Q: What does r2SCAN+rVV10 with independent particles and HSE06's gap give for BaCuScTeSe2 (Cmcm)?
A: The polarization-dependent absorption edge shift is 0.75 eV, the IPA optical dielectric constant is 7.84, the photovoltaic efficiency limit for an absorber thickness of 500 nm is 17.2 % and the α at λ = 589 nm is 1.98 per μm.

Q: What does r2SCAN+U with independent particles and HSE06's gap give for orthorhombic gadolinium nickelate (gap: HSE06, wavelength: 633, thickness: 200)?
A: The polarization-dependent absorption edge shift is 0.06 eV, the α at λ = 633 nm is 47.28 per μm, the photovoltaic efficiency limit for an absorber thickness of 200 nm is 21.5 % and the IPA optical dielectric constant is 12.97.

Q: What does r2SCAN with independent particles and HSE06's gap give for Ba4Mg2B3C9O15N9 (R3) (gap: HSE06, wavelength: 589, thickness: 500)?
A: The polarization-dependent absorption edge shift is 0.28 eV, the α at λ = 589 nm is 0.00 per μm, the photovoltaic efficiency limit for an absorber thickness of 500 nm is 0.0 %, the IPA optical dielectric constant is 3.23 and the Abbe coefficient is 41.0.

Task: estimate the r2SCAN+U with independent particles and HSE06's gap result for LiPdCrO4 (P4122) (gap: HSE06, wavelength: 589, thickness: 200).
Answer: polarization-dependent absorption edge shift 0.09 eV, α at λ = 589 nm 0.00 per μm, photovoltaic efficiency limit for an absorber thickness of 200 nm 5.0 % and IPA optical dielectric constant 5.76